Formula, Symmetry, Case, Method, Remark, Result
Cu2HgSiTe2Se2, "C2, no. 5", Na at an interstitial site, a hydrogen-like model (on r2SCAN+rVV10's band mass), a hydrogen-like estimate, donor transition level below the conduction band minimum 0.01 eV; deepest defect level measured from the nearest band edge 0.01 eV
Ta3N5, Cmcm, interstitial S, "r2SCAN, against HSE06's band edges", -, donor transition level below the conduction band minimum 1.05 eV
24R-SiC, "R3m, no. 160", B substitutional on C, "r2SCAN, against HSE06's band edges", -, donor transition level below the conduction band minimum 2.23 eV; deepest defect level measured from the nearest band edge 0.94 eV; acceptor level above the VBM 0.94 eV; classical energy barrier to non-radiative capture at the defect 1.32 eV; peak position of the acceptor luminescence band 1.33 eV
Ag2CdGeS4, "Pna21, no. 33", Co substitutional on Ge, "r2SCAN, against HSE06's band edges", -, donor transition level below the conduction band minimum 1.52 eV; acceptor level above the VBM 0.89 eV; deepest defect level measured from the nearest band edge 0.89 eV
SnS2, "Fd-3m, no. 227", Sc substitutional on Sn, "r2SCAN, against HSE06's band edges", -, donor transition level below the conduction band minimum 1.24 eV; acceptor level above the VBM 0.83 eV; deepest defect level measured from the nearest band edge 0.83 eV
ZnHfN2, "P3m1, no. 156", N interstitial, "r2SCAN, against HSE06's band edges", -, donor transition level below the conduction band minimum 2.29 eV; acceptor level above the VBM 1.50 eV; deepest defect level measured from the nearest band edge 1.50 eV
Cu2MgSnTe4, I-42m, interstitial Li, a hydrogen-like model (on r2SCAN+rVV10's band mass), a hydrogen-like estimate, donor transition level below the conduction band minimum 0.03 eV; deepest defect level measured from the nearest band edge 0.03 eV
K2Te, "Fm-3m, no. 225", H at an interstitial site, "r2SCAN, against HSE06's band edges", -, donor transition level below the conduction band minimum 1.23 eV; acceptor level above the VBM 1.70 eV; deepest defect level measured from the nearest band edge 1.23 eV; formation energy of interstitial H⁺ with the Fermi level at the valence band maximum 0.39 eV
Ag2Ga2SeS3, "C2, no. 5", Ti substitutional on Ga, "r2SCAN, against HSE06's band edges", -, donor transition level below the conduction band minimum 0.78 eV; deepest defect level measured from the nearest band edge 0.78 eV
MgBeSe2, I-42d, As on Se's site, "r2SCAN, against HSE06's band edges", -, donor transition level below the conduction band minimum 2.86 eV; acceptor level above the VBM 1.42 eV; deepest defect level measured from the nearest band edge 1.42 eV
MgAs2, "I4122, no. 98", Fe substitutional on As, "r2SCAN, against HSE06's band edges", -, donor transition level below the conduction band minimum 1.17 eV; acceptor level above the VBM 1.45 eV; deepest defect level measured from the nearest band edge 0.32 eV; defect-related photoluminescence (PL) peak energy 0.81 eV; classical energy barrier to non-radiative capture at the defect 0.46 eV
Li3ReN3, "P21/c, no. 14", H at an interstitial site, "r2SCAN, against HSE06's band edges", -, donor transition level below the conduction band minimum 1.05 eV; acceptor level above the VBM 2.21 eV; deepest defect level measured from the nearest band edge 1.05 eV
Ca3Mg2Cu2P4, "P-3m1, no. 164", Al at an interstitial site, "r2SCAN, against HSE06's band edges", -, donor transition level below the conduction band minimum 0.28 eV; acceptor level above the VBM 0.68 eV; deepest defect level measured from the nearest band edge 0.28 eV
Ag2Al2Se3S, "C2, no. 5", Cr substitutional on Al, "r2SCAN, against HSE06's band edges", -, donor transition level below the conduction band minimum 1.76 eV; acceptor level above the VBM 1.67 eV; deepest defect level measured from the nearest band edge 0.83 eV
SnGe2Si, "I-42d, no. 122", Co at an interstitial site, "r2SCAN, against HSE06's band edges", -, donor transition level below the conduction band minimum 0.43 eV; acceptor level above the VBM 0.73 eV; deepest defect level measured from the nearest band edge 0.43 eV
Zn2TiO4, Imma, interstitial F, "r2SCAN, against HSE06's band edges", -, donor transition level below the conduction band minimum 2.04 eV; acceptor level above the VBM 1.11 eV; deepest defect level measured from the nearest band edge 1.11 eV
monoclinic Cu2GeS3, Cc, interstitial Be, "r2SCAN, against HSE06's band edges", -, donor transition level below the conduction band minimum 0.47 eV; deepest defect level measured from the nearest band edge 0.53 eV
Zr3SnO8, "P-43m, no. 215", Li at an interstitial site, "r2SCAN, against HSE06's band edges", -, donor transition level below the conduction band minimum 0.62 eV; acceptor level above the VBM 5.15 eV; deepest defect level measured from the nearest band edge 0.62 eV
Ba3SrSi8O8N8, "P1, no. 1", Li at an interstitial site, "r2SCAN, against HSE06's band edges", -, donor transition level below the conduction band minimum 0.22 eV; deepest defect level measured from the nearest band edge 0.22 eV
Ca3MgO4, "Cmmm, no. 65", Se at an interstitial site, "r2SCAN, against HSE06's band edges", -, donor transition level below the conduction band minimum 3.84 eV; acceptor level above the VBM 4.18 eV; deepest defect level measured from the nearest band edge 1.77 eV
Cu2InAlTe4, I-4, Fe on Cu's site, "r2SCAN+rVV10, against HSE06's band edges", -, donor transition level below the conduction band minimum 0.96 eV; deepest defect level measured from the nearest band edge 0.59 eV; defect-related photoluminescence (PL) peak energy 0.87 eV; classical energy barrier to non-radiative capture at the defect 1.97 eV
ErVO4, I41/a, interstitial Ca, "r2SCAN, against HSE06's band edges", 4f levels left out, donor transition level below the conduction band minimum 1.00 eV; acceptor level above the VBM 3.52 eV; deepest defect level measured from the nearest band edge 1.61 eV
MgHgSi2P4, "I-4, no. 82", K at an interstitial site, "r2SCAN, against HSE06's band edges", -, donor transition level below the conduction band minimum 0.14 eV; acceptor level above the VBM 2.06 eV; deepest defect level measured from the nearest band edge 0.14 eV
Gd2S3-type Y2O3, "Pnma, no. 62", Be at an interstitial site, a hydrogen-like model (on r2SCAN's band mass), a hydrogen-like estimate, donor transition level below the conduction band minimum 0.02 eV; deepest defect level measured from the nearest band edge 0.06 eV